{"compound": "a-InGaZnO4 (cooling rate 270 K/ps)", "system": "Ga atom (bonded to 4 O at 1.82 to 1.86 Å), no defects, quench #6", "method": "r²SCAN with semicore states", "remark": "such values missed their lab check; a learned potential made the glass", "⁷¹Ga quadrupolar coupling constant C_Q [MHz]": 13.0}